Simulation summary

formula & space group & system & functional & remark & result \\
\hline
Zr2Ag2AlGa & P-6m2 & - & HSE12s & - & cell volume per atom 18.5 A^3/atom \\
tetragonal AlHf2 & I4/mcm, #140 & in the unit cell of Hf2Si & r2SCAN & without LO-TO splitting & highest phonon wavenumber at q = 0 (without LO–TO splitting) 445 cm^-1 \\
tetragonal FePdSc2 & P4/mmm, #123 & - & PBEsol & - & calculated band gap 0.00 eV \\
tetragonal Al3NbNi2 & P4/mmm, #123 & - & vdW-DF & - & N(E) within ~0.2 eV of EF 0.433 states/eV per atom \\
tetragonal Al3As2P & I-4m2, #119 & external pressure of 1 GPa & r2SCAN & - & a-axis lattice constant 3.951 Å; c-axis lattice parameter 16.74 Å; mass per unit volume 3.327 g/cm3; avg. NN distance rNN 2.409 Å; d_min(P–first shell) 2.382 Å; longest P–neighbour distance in the first coordination sphere 2.382 Å \\
tetragonal magnesium boron nitride & P4/mmm, #123 & (001) plane strained biaxially by +3%, remaining dimensions unchanged & r2SCAN & without LO-TO splitting & highest phonon wavenumber at q = 0 (without LO–TO splitting) 1745 cm^-1 \\
AlBNAs & R3m & -2% biaxial strain in the (11-20) plane & r2SCAN & - & cell volume per atom 12.0 A^3/atom \\
tetragonal FeMn3Ni2 & P4/mmm, #123 & - & PBEsol & doubtful: it relaxed to a cell whose proportions differ from the given one's by over 8% & net magnetization 1.96 Bohr magnetons per atom \\